Simulation summary

## MoSi2-type Au2Al [I4/mmm], -3% uniaxial strain along [001]
GGA-PBEsol results
strain averaged over the two transverse directions: 1.579 %

## GaAlSb2 [R3m], -1.5% uniaxial strain along [0001]
GGA-PBEsol results
strain averaged over the two transverse directions: 0.328 %